Pt3Cd2Cu (P-3m1) was studied in r²SCAN, where its formation energy equals -0.18 eV atom⁻¹.

Cs3AuBr2 (I4/mmm) was studied in N12, where its elastic stiffness coefficient c44 equals -1.57 GPa.

Zr6Ta3Ir2Rh (Cmmm) ((100) in-plane biaxial strain of +2.25%) was studied in HSE, where its density of states within about 0.4 eV of the Fermi energy equals 0.652 states/eV per atom, its E(ε) − E(0) equals 15.30 meV/atom and its average in-plane stress (tensile positive) equals 5.450 GPa.

Within WC, Mg2ScCu (P4mm) (remark: doubtful: it includes the strain energy of another functional's geometry) is found to have a formation energy of -0.12 eV atom⁻¹.

CuGaSn2O6 (R3) was studied in vdW-DF-cx (remark: doubtful: the average over energy may be far from the value at the Fermi level itself, and can even change the other way), where its density of states within about 0.2 eV of the Fermi energy equals 0.754 states/eV per atom.

LiZnSn (F-43m) was studied in GGA-PBEsol, where its bulk modulus equals 43 GPa.

CaMgPH (R-3m) was studied in SevenNet-l3i5 (machine-learned potential), where its elastic stiffness coefficient c44 equals 34.91 GPa, its Poisson's ratio (Hill) equals 0.244, its polycrystalline longitudinal sound velocity equals 6.537 km/s, its shear sound speed (polycrystalline) equals 3.804 km/s and its Debye temperature derived from elastic moduli equals 472.5 K.

Within GGA-PBEsol, Ru2RhCo (P2/m) is found to have a V/N of 12.7 Å^3/atom.

Cu2GaScTe4 (I-4) was studied in DD-RSH-CAM+SOC, where its theoretical electronic band gap equals 1.42 eV.

Within GGA-PBEsol, Rb2SiF2Cl4 (C2/m) is found to have a V/N of 24.6 Å^3/atom.

Within MACE-MPA-0 (machine-learned potential), PtNiGe2Si2 (R-3m) (+1.2% uniaxial strain along [0001]) (remark: without LO-TO splitting) is found to have a top zone-centre optical mode of 259 1/cm.

Within WC, YAl2Ga2 (I4/mmm) is found to have a V/N of 19.6 Å^3/atom.

ZrTaSi (I4/mmm) (+3% shear strain between [001] and [100]) was studied in GGA-PBEsol, where its density of states within about 0.2 eV of the Fermi energy equals 0.500 states/eV per atom, its E(ε) − E(0) equals 4.320 meV/atom and its σ_shear equals 2.605 GPa.

Within PET-OMAD-S (machine-learned potential), La2Zn2PSbO2 (P4mm) is found to have a lowest q = 0 optical phonon frequency ν_opt (minus sign if imaginary) of 51.23 1/cm.

Zr4N3O (Cmmm) was studied in GGA-PBEsol, where its bulk modulus equals 248 GPa.

Fr2Rb3KH6 (Cm) was studied in GGA-PBEsol, where its theoretical electronic band gap equals 2.11 eV.